Compound & Symmetry & System & Method & Remark & Result \\
\hline
KTaN$_2$ & I-42d & - & PBEsol & - & energy of formation -1.0 eV per atom \\
Ti$_3$Ir$_2$NiZn$_3$ & P-62m & at the lattice parameters of Ti$_3$Ir$_2$NiAl$_3$ & PBEsol & - & resistivity at 300 K 112 μΩ cm \\
AuGaSnS$_4$ & I-4 & - & PBEsol & - & volume 23 Å³ per atom \\
La$_2$YGe & P4/mmm & - & PET-OMAD-S (machine-learned potential) & - & elastic constant C44 32.43 GPa; Poisson's ratio (Hill average) 0.244; longitudinal speed of sound in a polycrystal 3.573 km/s; transverse speed of sound in a polycrystal 2.080 km/s; elastic Debye temperature 230.9 K \\
In3Ga2AsSb4 & R3m & - & HISS & doubtful & calculated smallest direct gap 0.418 eV \\
HfMoSn2S8 & C2/m & - & r2SCAN+SOC & - & energy of formation -0.8 eV per atom \\
Zn2TeSe & Cm & +0.8% biaxial strain in the (001) plane & PBEsol & - & lattice constant a 15.12 Å; lattice constant b 4.170 Å; lattice constant c 10.72 Å; density 4.666 g/cm³; mean distance to the nearest neighbour 2.482 Å; shortest distance from Se to its first shell of neighbours 2.412 Å \\
AuSO4 & I-4 & - & r2SCAN & - & energy of formation -0.8 eV per atom \\
PdIn$_2$ & P4/mmm & - & AM05 & without LO-TO splitting & top optical phonon 175 cm⁻¹ \\
CaRuNiSi2 & I-4m2 & - & r2SCAN & - & volume 16 Å³ per atom \\
In$_2$CoNiSb$_2$ & R3m & ε$_{biax}$ = -1% in the (10-10) plane & r2SCAN & - & density of states within about 0.2 eV of the Fermi level 0.293 states/eV per atom; energy relative to the unstrained cell 1.989 meV/atom; mean in-plane stress, positive in tension -1.636 GPa \\
AgCu & Pm-3m & at the lattice parameters of PdCu & r2SCAN & without LO-TO splitting & top optical phonon 228 cm⁻¹ \\
SrIrZn & P-6m2 & - & r2SCAN & - & density of states within about 0.2 eV of the Fermi level 0.336 states/eV per atom; mean Fermi velocity 6.978 10⁵ m/s; Drude plasma energy (mean over directions) 4.487 eV; Drude plasma energy (in the basal plane) 5.149 eV; Drude plasma energy (along c) 2.716 eV; resistivity times mean free path, ρλ (mean over directions) 18.43 10⁻¹⁶ Ω m² \\
MnPb$_2$ & I4/mcm & - & r2SCAN & not the ground state & volume 25 Å³ per atom \\
NaBa$_2$TaO$_5$ & Immm & - & r2SCAN & doubtful & hole mass (harmonic mean over directions) 4.950 m_e \\
CaAg$_4$P$_2$ & R-3m & - & r2SCAN+SOC & - & volume 19 Å³ per atom \\
Y2O2ClBr & P4mm & - & MACE-MPA-0 (machine-learned potential) & doubtful: it relaxed to a cell whose proportions differ from the given one's by over 8% & lowest optical phonon at the zone centre (negative if imaginary) 45.59 cm⁻¹ \\
CsBaCO$_3$F & P-6m2 & - & r2SCAN & - & lowest optical phonon at the zone centre (negative if imaginary) 68.20 cm⁻¹; mean electronic relative permittivity 2.432; long-wavelength refractive index (mean over directions) 1.560; birefringence (extraordinary less ordinary index) -0.099 \\
In$_5$AlAs$_3$Bi$_3$ & P3m1 & -3% uniaxial strain parallel to [11-20] & r2SCAN & doubtful: differences from other cells or methods may come from unequal k-meshes, smearings or other settings; without LO-TO splitting & top optical phonon 344 cm⁻¹ \\
CsNaAsH & P3m1 & - & PET-OMat-S (machine-learned potential) & - & elastic constant C44 5.85 GPa; Poisson's ratio (Hill average) 0.257; longitudinal speed of sound in a polycrystal 2.611 km/s; transverse speed of sound in a polycrystal 1.494 km/s; elastic Debye temperature 158.4 K \\
CsClF & I4/mmm & - & PET-MAD-S 1.6 (machine-learned potential) & - & volume 29 Å³ per atom \\
AgInSn$_2$ & P4/mmm & - & PBEsol & without LO-TO splitting & top optical phonon 112 cm⁻¹ \\
SnGeSi4 & I-4m2 & +1.2% shear strain between [110] and [001] & r2SCAN & - & energy relative to the unstrained cell 0.681 meV/atom; shear stress 0.804 GPa \\
Cs2SeI4 & I4/mmm & -3% biaxial strain in the (001) plane & PBEsol & - & calculated smallest direct gap 1.520 eV \\